rev-vdW-DF2 run on Li4TeO5 (P-1), Pb_Li (site 2 of 5), 1/16 substitution (remark: doubtful: it includes the strain energy of another functional's geometry) finished: substitution energy = 4.03 eV
r2SCAN meta-GGA run on Y2IrPt3Al4 (P-4m2), Ta substituting for Y, 1 in 8 finished: substitution energy = 3.42 eV
DFT-LDA run on ordered Hg0.625Zn0.375Te (P1), Cd_Zn (site 2 of 3), 1/6 substitution (remark: doubtful: it includes the strain energy of another functional's geometry) finished: substitution energy = 0.02 eV
r2SCAN+D3(BJ) run on Ag3PS4 (Pmn21), In_Ag (site 1 of 2), 1/12 substitution (remark: doubtful: it relaxed to a cell whose proportions differ from the given one's by over 8%) finished: substitution energy = 0.07 eV